Computed values

Crystal; Symmetry; Functional; Remark; Mixing energy relative to Ti3Si and Cr3Si in the Pm-3n structure [meV atom⁻¹]
Ti5CrSi2; P-4m2; MS1; doubtful: it includes the strain energy of another functional's geometry; 45.86